Crystal	Symmetry	Method	Result
AlGa4In2	Cmmm, #65	DFT-r2SCAN	states at the Fermi level 0.39 per eV per atom
AgPd6Rh	P4/mmm, #123	DFT-r2SCAN	colour CIELAB (L*) 87; colour CIELAB (a*) 1; colour CIELAB (b*) 2; colour CIELAB (C*) 3
Al2S2IBr	Cm, #8	r2SCAN + SOC	r2SCAN gap with the coupling 2.21 eV
Al2TeO6	P4_2/mnm, #136	DFT-r2SCAN	bulk over shear modulus 1.55; longitudinal sound speed 8.92 km/s; transverse sound speed 5.25 km/s; mean sound speed 5.82 km/s; Debye temperature 815 K; minimum lattice thermal conductivity 2.4 W/(m K)
Co4Zr4Si7	I4/mmm, #139	DFT-r2SCAN	mean Bader basin volume (Zr) 13.7 Å³; mean Bader basin volume (Co) 12.3 Å³; mean Bader basin volume (Si) 15.0 Å³
YbNaSiO4	Pnma, #62	DFT-r2SCAN	mean Bader basin volume (Na) 8.1 Å³; mean Bader basin volume (Yb) 12.8 Å³; mean Bader basin volume (Si) 2.8 Å³; mean Bader basin volume (O) 16.3 Å³
ScCo5Al4	P4/mmm	DFT-r2SCAN	net magnetic moment 0.00 μB per atom
Au2Pt5Hf	I4/mmm, #139	DFT-r2SCAN	permittivity at 633 nm (ε1) 2.0; permittivity at 633 nm (ε2) 31